Computed values

LiNiAl2 (P63/mmc, hexagonal)
functional: DFT (r2SCAN)
net moment: 0.00 μB/atom

RaBaPd (P213, cubic)
functional: r2SCAN+rVV10
density: 6.21 g/cm³
energy above competing phases: 41 meV/atom
cohesive energy: 3.13 eV/atom
states at Fermi level: 0.21 per eV per atom

CaAu (Pm-3m, cubic), wavelength: 633, thickness: 10
functional: PBEsol, from the optical spectrum
plasma energy of the free electrons: 6.93 eV

InO(OH) (Pmn21)
functional: r2SCAN, of the electrons alone, at long wavelengths
refractive index: 1.963
birefringence: 0.015

TlI3 (C2/m, monoclinic)
functional: DFT (r2SCAN)
density: 5.44 g/cm³
energy above competing phases: 25 meV/atom
cohesive energy: 1.84 eV/atom

MnCo2B4 (Immm)
functional: DFT (r2SCAN)
density: 6.69 g/cm³
energy above competing phases: 33 meV/atom
cohesive energy: 5.63 eV/atom
states at Fermi level: 0.30 per eV per atom

Pb3V2O8 (R-3m, rhombohedral)
functional: DFT (r2SCAN)
density-of-states mass of the electrons: 11.99 mₑ
electron mass in the lightest direction: 4.64 mₑ
electron mass in the heaviest direction: 5.46 mₑ
electrons' distance to the next band at their edge: 0.05 eV
density-of-states mass of the holes: 7.34 mₑ
hole mass in the lightest direction: 1.62 mₑ

LiSrH2Cl (P4mm, tetragonal)
functional: DFT (r2SCAN)
energy of formation: -1.20 eV/atom

TaSeS (P3m1, trigonal)
functional: optB86b-vdW
density: 7.91 g/cm³
energy above competing phases: 24 meV/atom
states at Fermi level: 0.54 per eV per atom

PtPo2 (P-3m1)
functional: PBEsol with the coupling to phonons
Sommerfeld coefficient γ: 4.46 mJ/(mol K²)

La4InAl3 (Amm2, orthorhombic)
functional: DFT (r2SCAN)
theoretical band gap: 0.00 eV

CaLa3ON3 (R3m, rhombohedral)
functional: at 0 K, r2SCAN+rVV10
largest clamped Pockels coefficient r: 18.21 pm/V
clamped n³r in the best direction: 329.8 pm/V
largest clamped n³r over the permittivity along the field: 6.53 pm/V